First-principles data

Pca2₁ HfO$_{2}$ with 9.38% Be on cation sites, compensated by vacancies on 4.69% of O sites, stress-free, one quasi-random Hf29Be3O61 cell
functional: HSE06
remark: not checked against measurements; the polar phase is strongly distorted; a more distorted form of the stress-free polar phase is lower
theoretical band-gap energy (counting any defect levels): 5.78 eV